DFT results

Compound; Symmetry; Case; Theory; Surface energy [J m-2]; measured
hcp Ni; P63/mmc; (11-20) surface, 6.2 Å film; EAM (force field); 2.03; Ni (Fm-3m): mean surface energy = 1.82 J/m²